First-principles data

With r²SCAN, we obtain for 57Fe Mössbauer spectroscopy of Dy3FeO6 in Cmc21 (remark: 4f moments left out) a chemical isomer shift of Fe relative to metallic α-iron of 0.26 mm/s, a Fe quadrupole splitting of -0.89 mm/s, an electric field gradient Vzz at Fe of -5.32 ×10²¹ V/m², a (Vxx − Vyy)/Vzz at the Fe site of 0.13 and an integrated spin magnetisation in the sphere centred on the iron site of 3.63 Bohr magnetons.
With r²SCAN, we obtain for Sr3In2Al2 in C2/m a real part of the dielectric function at 633 nm of -2.0 and an imaginary part of the dielectric function at 633 nm of 16.
Calculations on Ba5In6 in P-6m2 with r²SCAN yield a magnetization of 0.024 T and a spin polarization P at the Fermi energy of -20 %.
With r²SCAN, we obtain for SrPdCuGa2 in I-4m2 an occupation n_4p per Ga atom of 2.5 and a centre of gravity of the occupied Ga 4p states with respect to the Fermi energy of -2.50 eV.
Calculations on Mg5MnO6 in C2/m with r2SCAN+U yield an occupation n_3d per Mn atom of 5.2, a normalized first moment of the occupied Mn 3d projected density of states about the VBM of -2.48 eV, an occupation n_2p per O atom of 5.5 and a normalized first moment of the occupied O 2p projected density of states about the VBM of -3.68 eV.
With r²SCAN, we obtain for Rh8PdPt2 in C2/m an average atomic basin volume of rhodium from Bader analysis of 13.7 Å³, an average atomic basin volume of palladium from Bader analysis of 14.0 Å³ and an average atomic basin volume of platinum from Bader analysis of 15.6 Å³.
With r²SCAN, we obtain for V2NiPd8 in C2/m a volume of 14.4 Å3/atom.
Calculations on NaBaMoN3 in C2/c with r²SCAN yield an electron effective mass at 20° from the a axis of 0.96 m_0, a me* (20° from c*) of 2.1 m_0 and a b-axis electron effective mass of 16 m_0.